First-principles data

With HSE06 hybrid DFT, we obtain for Ga_N in alpha-gallium(III) nitride (charge +2, spin 1, about C3v symmetry, nucleus: Ga with 4 Ga at 2.37 to 2.59 Å, part of the defect and with the most spin) (remark: the isotropic part lacks core polarization) a smallest-magnitude principal value of the ⁶⁹Ga hyperfine tensor of -128 MHz, a ⁶⁹Ga A-tensor eigenvalue of intermediate magnitude of -128 MHz and a gallium-69 hyperfine parameter along the principal axis of strongest coupling of -360 MHz.